DFT results

At the HSE06 ΔSCF level, an O atom (bonded to 1 Al at 1.76 Å, 1 Zn at 2.00 Å and 1 In at 2.11 Å; 2.4 Å from the defect's centre; 1.8 Å into the amorphous InGa3Zn2O8 from the interface) at N on O's site with added H (charge +4; spin moment 2 μB; 0.4 Å into the amorphous InGa3Zn2O8 from the interface) in a stack of a-Al<sub>2</sub>O<sub>3</sub>-coated a-InGa<sub>3</sub>Zn<sub>2</sub>O<sub>8</sub> (remark: atoms' shifts narrowly missed their lab check; one small model of the interface; the mean of any spin-split line; includes a wider rearrangement of the stack; an unsure alignment) shows an oxygen 1s binding energy minus its average over the interior of the amorphous InGa<sub>3</sub>Zn<sub>2</sub>O<sub>8</sub> lacking the defect of 0.05 eV. According to r²SCAN+rVV10, HNEt2 adsorbed on bare monoclinic HfO2(-111) (coverage 0.76 per nm², intact) has a surface deformation energy of 0.23 eV, an adsorbate strain energy (distortion/interaction analysis) of 0.17 eV, an interaction energy of the strained adsorbate and surface in the distortion/interaction analysis of -2.07 eV and a nonlocal vdW term of the adsorption energy of -0.46 eV. At the r2SCAN level, an O atom (bonded to 1 In and 2 Zn; 2.89 Å from the defect) at interstitial H (charge +1; as a hydroxyl; nearest metals Zn at 2.5 Å, Zn at 2.5 Å, In at 2.7 Å, In at 2.7 Å and In at 2.7 Å) in amorphous In-Ga-Zn oxide (In:Ga:Zn = 1:1:2) (remark: such values missed their lab check; a learned potential made the glass; includes a lasting rearrangement of the glass) shows a ¹⁷O quadrupolar coupling constant C_Q of 5.44 MHz and an asymmetry η<sub>Q</sub> of the quadrupole coupling tensor of 0.81. According to HISS, near-interface Si dangling bond (back bonds: 2 Si, 1 O) in HfSiO<sub>4</sub> on Si(001) (0.7 Å into the Si from interface 1, the upper (001) face of Si against HfSiO4, total charge 0, reaction: Si-H + HF → Si-F + H2) (remark: one path at one site in one model; not checked against measurements) has an activation energy of the forward reaction of 0.64 eV, a reverse barrier of 1.67 eV and a ΔE<sub>rxn</sub> of -1.04 eV. According to HSE06 on r²SCAN geometries, a Zn atom (bonded to 3 O; to 4 O without the defect; 1.73 Å from the defect) at an O vacancy with one H 3.5 Å away (charge -1; as H on metal; the missing O was bonded to 2 In and 1 Zn; the metals nearest to the vacant site are In at 1.6 Å, Zn at 1.7 Å, Zn at 1.8 Å, In at 3.6 Å and Zn at 4.0 Å) in amorphous indium gallium zinc oxide with an atomic ratio of In:Ga:Zn = 2:1:2 (remark: such values missed their lab check; a learned potential made the glass; metals trap two of the electrons, and in HSE06 such forms are almost never as stable as charge +1) has a ⁶⁷Zn quadrupole coupling C_Q (eQV_zz/h) of -19.8 MHz. According to PBEsol (partly with r²SCAN force constants) + T-matrix and Boltzmann transport, the cobalt interstitial in diamond-cubic Ge (1 × 10^20 defects per cm^3, each with charge +1 and 2 unpaired electrons, no phonon scattering by free carriers) (remark: the same calculation in r2SCAN missed its lab check on dopants that give free carriers; leaves out scattering by the defect's spin or reorientation; the host's gap nearly or wholly closes in this functional; sensitive to a small gap between the defect's levels) has an average inverse relaxation time for phonon-defect scattering at 0.5 THz of 0.035 ns⁻¹, an average inverse relaxation time for phonon-defect scattering at 1 THz of 0.97 ns⁻¹, an average inverse relaxation time for phonon-defect scattering at 1.5 THz of 59 ns⁻¹, an average inverse relaxation time for phonon-defect scattering at 2 THz of 62 ns⁻¹, an average inverse relaxation time for phonon-defect scattering at 3 THz of 73 ns⁻¹ and an average inverse relaxation time for phonon-defect scattering at 4 THz of 7.4 ns⁻¹. At the HSE06 on r²SCAN geometries level, an O atom (bonded to 3 Ga and 1 Zn; 2.97 Å from the defect) at an O vacancy holding one H (charge -1; as H on metal; the missing O was bonded to 1 In, 2 Ga and 1 Zn; nearest metals Zn at 2.1 Å, In at 2.2 Å, Ga at 2.2 Å, Ga at 2.8 Å and Zn at 3.1 Å) in amorphous indium gallium zinc oxide with an atomic ratio of In:Ga:Zn = 1:4:1 (remark: such values missed their lab check; a learned potential made the glass; it may ionize in a larger cell; metals trap two of the electrons, and in HSE06 such forms are almost never as stable as charge +1) shows a ¹⁷O quadrupolar coupling constant C_Q of -3.61 MHz. According to r2SCAN, a recoiling Si atom in Si<sub>2</sub>N<sub>2</sub>O (sinoite structure, c < b < a, PKA bonded to 3 N and 1 O, 200-atom cell, 0 K, recoil along [-1 0.3 -0.33], 23° from the nearest bond direction, impact parameter 0.6 Å to the O atom 1.5 Å ahead, single trajectory at E<sub>PKA</sub> = 32.6 eV) (remark: not checked against measurements) has a maximum potential energy along the trajectory relative to the perfect crystal of 26.59 eV.